Computed values

- Ru3Ta2 (Fmmm, No. 69): HSEsol+SOC mean atomic volume 15 A^3/atom
- CuK2F2Br2 (C2/m, No. 12): hybrid DFT (HSE06) (remark: without LO-TO splitting) highest phonon wavenumber at q = 0 (without LO–TO splitting) 528 cm-1